Crystal & Space group & System & Theory & Remark & Surface energy [J/m²] \\
\hline
Tl$_{2}$C$_{3}$N$_{6}$ (10$\bar{1}$1) surface & R$\bar{3}$c, No. 167 & - & r²SCAN & - & 0.4 \\
Hg$_{2}$Ag$_{2}$Zr$_{15}$Sb (20$\bar{2}$5) surface & R$\bar{3}$m, No. 166 & - & r2SCAN+rVV10 & - & 1.9 \\
AlHo$_{2}$Ge$_{2}$ (112) surface & Immm, No. 71 & - & r²SCAN & - & 1.2 \\
BaAl2O(BO3)2 & R32 & (0001) surface & r²SCAN & - & 0.8 \\
Ti7Ta2O7N2 & Amm2 & (010) surface & r²SCAN & - & 2.1 \\
Sc$_{2}$Au$_{3}$LuO$_{6}$ (21$\bar{3}$0) surface & P6$_{3}$/mcm, No. 193 & - & r²SCAN & - & 0.9 \\
Hf$_{6}$Y$_{5}$La$_{2}$N$_{15}$ (111) surface & Cm, No. 8 & - & r²SCAN & - & 1.9 \\
ZnCu$_{2}$Sr$_{2}$O$_{2}$Te$_{2}$ (105) surface & I4/mmm, No. 139 & - & r²SCAN & may be polar & 0.7 \\
Cu$_{2}$Hf (11$\bar{2}$2) surface & P6/mmm, No. 191 & - & r²SCAN & - & 1.9 \\
Si$_{17}$O$_{6}$N$_{14}$ (10$\bar{2}$) surface & P2$_{1}$, No. 4 & - & r²SCAN & - & 2.1 \\
SnRh$_{7}$ (111) surface & Fm$\bar{3}$m, No. 225 & - & r²SCAN & - & 1.9 \\
CoTaTi (110) surface & I4mm, No. 107 & - & GGA-PBEsol & - & 2.6 \\
Cs & Im-3m & (211) surface & r2SCAN+rVV10 & - & 0.1 \\
Ta$_{2}$RuO$_{6}$ (111) surface & P4$_{2}$/mnm, No. 136 & - & r²SCAN & may be polar & 1.7 \\
Os$_{5}$Ta$_{4}$Li (20$\bar{1}$) surface & C2/m, No. 12 & - & r²SCAN & - & 2.9 \\
MoW$_{2}$Ta (111) surface & Pmma, No. 51 & - & r²SCAN & - & 3.5 \\
La2CuO4 & Cmce & (100) surface & r2SCAN+U+rVV10 & - & 1.2 \\
Be$_{2}$PtNi (111) surface & Fm$\bar{3}$m, No. 225 & spin polarization neglected & r²SCAN & - & 2.4 \\
RuLa$_{3}$ (031) surface & Pnma, No. 62 & - & r²SCAN & perhaps lowered by a distortion & 0.7 \\
CoMnTi (110) surface & Imma, No. 74 & - & r²SCAN & - & 2.5 \\
Be$_{2}$Zr$_{2}$C$_{3}$ (01$\bar{1}$8) surface & R$\bar{3}$m, No. 166 & - & r²SCAN & - & 1.8 \\
sarcopside-type Ni$_{3}$P$_{2}$O$_{8}$ (102) surface & - & - & r2SCAN+U & - & 0.7 \\
Ta$_{3}$AuBi$_{12}$O$_{28}$ (100) surface & P1, No. 1 & - & r²SCAN & may be polar & 0.6 \\
Ga$_{3}$InZn$_{10}$O$_{16}$ (110) surface & P2/m, No. 10 & - & r²SCAN & - & 1.1 \\
SnAl$_{2}$BeN$_{4}$ (120) surface & Pmn2$_{1}$, No. 31 & - & r²SCAN & - & 2.0 \\
Mo$_{2}$La$_{2}$O$_{9}$ (001) surface & P1, No. 1 & - & r²SCAN & - & 0.5 \\
Zn$_{4}$Co$_{7}$Si (101) surface & Immm, No. 71 & - & r²SCAN & - & 1.9 \\
AlFe$_{4}$Ti$_{2}$Sb (001) surface & P4/mmm, No. 123 & spin polarization neglected & r²SCAN & may be polar & 2.9 \\
RhSe$_{2}$ (301) surface & Pnma, No. 62 & - & r²SCAN & perhaps lowered by a distortion & 0.6 \\
PbHf$_{3}$B$_{4}$ (0001) surface & P$\bar{6}$m2, No. 187 & - & r²SCAN & - & 1.4 \\
Sc$_{5}$Sr$_{2}$O$_{9}$ (11$\bar{1}$) surface & C2/m, No. 12 & - & r²SCAN & - & 1.3 \\
Zr5O4N4 & F-43m & (100) surface & r²SCAN & - & 1.0 \\